{"formula": "Zr2NiRu", "sg": "Pmc21", "xc": "MACE-MPA-0 (machine-learned potential)", "formation energy per atom [eV atom⁻¹]": -0.45}
{"formula": "Ti6Ge2Ta", "sg": "P-62m", "xc": "WC", "mean density of states in a window of roughly ±0.2 eV centred on E_F [states/eV per atom]": 0.908}
{"formula": "CuSnO3", "sg": "R-3", "xc": "DFT-LDA", "magnetic moment [μB/atom]": 0.20}
{"formula": "WPd2Pt", "sg": "I4/mmm", "case": "ε_biax = +4.5% in the (001) plane", "xc": "r²SCAN", "mean density of states in a window of roughly ±0.2 eV centred on E_F [states/eV per atom]": 0.726, "Fermi-surface average of v_F [10⁵ m/s]": 3.950, "strain energy [meV atom⁻¹]": 61.15, "avg. in-plane stress (+ = tension) [GPa]": 12.69}